Simulation summary

## La3Zn3Ga2 (space group Cmcm)
r2SCAN meta-GGA results
unscreened plasma energy of free electrons: 2.35 eV
least unscreened plasma energy over polarisations: 2.25 eV
lowest plasmon: 12.52 eV
sunlight absorbed by an opaque piece: 42 %
daylight through a 10 nm film: 20 %
width of hyperbolic range: 0.00 eV

## Mn2Sn3O8 (space group C2/m)
r2SCAN+U results
field gradient Vzz (Mn): 2.35 ×10²¹ V/m²
field gradient's asymmetry (Mn): 0.00
quadrupole coupling size (Mn): 18.8 MHz
highest NQR line (Mn): 5.63 MHz

## Bi3NbO7 (space group P-1)
r2SCAN shifted to the HSE06 gap results
refractive index at long wavelengths: 2.39
electronic permittivity: 5.72
refractive index at 589 nm: 2.50
birefringence at long wavelengths: 0.045
birefringence at 589 nm: 0.053
Abbe number: 17

## HfTi2Pd2 (space group I4/mmm)
r2SCAN meta-GGA results
net magnetic moment: 0.06 μB/atom

## La2InGa4Al3 (space group P-4m2)
r2SCAN meta-GGA results
mean Bader charge (La): 1.44 e
mean Bader charge (In): -0.17 e
mean Bader charge (Ga): -1.37 e
mean Bader charge (Al): 0.93 e

## Hf5MoIn2 (space group I4/mmm)
r2SCAN meta-GGA results
net magnetic moment: 0.00 μB/atom

## ScPd6Sn (space group P4/mmm)
r2SCAN meta-GGA results
elastic constant (C11): 267 GPa
elastic constant (C12): 92.6 GPa
elastic constant (C13): 134 GPa
elastic constant (C33): 224 GPa
elastic constant (C44): 82.9 GPa
elastic constant (C66): 37.5 GPa

## Ba2AlF7 (space group C2/c)
r2SCAN + spin-orbit coupling results
valence spin splitting: 0.00 meV
valence spin splitting coefficient α: 0.00 eV Å
conduction spin splitting: 0.00 meV
conduction spin splitting coefficient α: 0.00 eV Å

## C26H36N2O2 (space group P-1)
r2SCAN+rVV10 shifted to the HSE06 gap results
refractive index at 589 nm (at 35° from b): 1.60
refractive index at 589 nm (at 44° from a): 1.83
refractive index at 589 nm (at 15° from c): 1.85

## Sc6Ga2CN (space group Fm-3m)
r2SCAN meta-GGA results
states at the Fermi level per eV per atom of its element (Sc 3d): 0.56
states at the Fermi level per eV per atom of its element (Ga 4s): 0.001
states at the Fermi level per eV per atom of its element (Ga 4p): 0.008
states at the Fermi level per eV per atom of its element (C 2p): 0.020
states at the Fermi level per eV per atom of its element (N 2p): 0.015

## Hf2SbSe2 (space group R-3m)
r2SCAN+rVV10 results
band centre from the Fermi level (filled shells, Se 4p): -3.97 eV

## Bi2TiO5 (space group C2/c)
r2SCAN shifted to the HSE06 gap + spin-orbit coupling results
refractive index at long wavelengths: 2.26
electronic permittivity: 5.09
refractive index at 589 nm: 2.36
birefringence at long wavelengths: 0.028
birefringence at 589 nm: 0.044
Abbe number: 17

## YScAs (space group I4/mmm)
r2SCAN meta-GGA results
resistivity times mean free path along worst axis: 32.4 ×10⁻¹⁶ Ω m²
spin polarisation of current: 29 %

## Sc4Ru5Sn (space group P4/mmm)
r2SCAN meta-GGA results
states at the Fermi level: 0.53 per eV per atom

## Fe7Co (space group Im-3m)
r2SCAN meta-GGA results
reflectance (450 nm): 53 %
reflectance (550 nm): 51 %
reflectance (633 nm): 53 %
reflectance (650 nm): 54 %

## YSc3Al4 (space group Pmma)
r2SCAN meta-GGA results
resistivity times mean free path along worst axis: 24.7 ×10⁻¹⁶ Ω m²

## La4Ge2Bi (space group I-42d)
r2SCAN meta-GGA results
bulk modulus: 48 GPa

## CsTl2AsO4 (space group Imm2)
r2SCAN meta-GGA results
field gradient Vzz (As): 1.60 ×10²¹ V/m²
field gradient's asymmetry (As): 0.40
quadrupole coupling size (As): 12.0 MHz
highest NQR line (As): 6.16 MHz

## CaPt4In (space group F-43m)
r2SCAN meta-GGA results
states at the Fermi level: 0.35 per eV per atom

## Tl2InAlF6 (space group R-3)
r2SCAN meta-GGA results
formation energy: -2.69 eV/atom

## La2Ag2Sn (space group Immm)
r2SCAN meta-GGA results
elastic constant (C11): 100 GPa
elastic constant (C12): 57.4 GPa
elastic constant (C13): 55.6 GPa
elastic constant (C22): 83.9 GPa
elastic constant (C23): 48.4 GPa
elastic constant (C33): 81.5 GPa

## VW6Mo5 (space group Immm)
r2SCAN meta-GGA results
bulk modulus: 291 GPa

## Ta4Rh5Ir (space group P-1)
r2SCAN meta-GGA results
resistivity times mean free path along worst axis: 19.1 ×10⁻¹⁶ Ω m²

## TiNbO4 (space group P-1)
r2SCAN+U results
nearest neighbours (Nb–O): 1.87 Å
nearest neighbours (Ti–O): 1.95 Å